We ran rVV10 on a sheet of TaTi2Se6 in C2/m (1 layer) and found that its energy of formation is -0.87 eV/atom.

When AsGa2InSb2 in P3m1, trigonal is calculated with PBE+D3(BJ), the density of states within about 0.4 eV of the Fermi level is 0.085 states/eV per atom.

We ran LAK on Br2ClCsSr in Pm, monoclinic and found that its volume is 40.5 Å³/atom.

We ran PET-MAD-S 1.6 (machine-learned potential) on a (100)-oriented surface of PtSi2Ti in Pmn21, orthorhombic (slab thickness = 6.0 Å) and found that its surface energy is 1.32 J/m2.

We ran r²SCAN on the point defect O_i^{0} in PtY2Zn in P4/mmm, tetragonal (cell size N_atoms = 32) and found that its density of states within about 0.4 eV of the Fermi level is 0.532 states/eV per atom.

We ran PET-MAD-S 1.6 (machine-learned potential) on BaSrTi2O6 in Fm-3m and found that its shear modulus (Hill average) is 114.4 GPa, its Young's modulus (Hill average) is 280.6 GPa, its Poisson's ratio (Hill average) is 0.226, its longitudinal speed of sound in a polycrystal is 7.597 km/s, its transverse speed of sound in a polycrystal is 4.519 km/s and its elastic Debye temperature is 644.4 K.

When a sheet of HfSnSe2Te2 in Pm (1 layer) is calculated with rev-vdW-DF2 (remark: doubtful), the density of states within about 0.2 eV of the Fermi level is 0.248 states/eV per atom.

When O4RuW in Cmmm, orthorhombic is calculated with PW91, the density of states within about 0.2 eV of the Fermi level is 0.496 states/eV per atom, the shear modulus (Hill average) is 103.0 GPa and the Young's modulus (Hill average) is 272.4 GPa.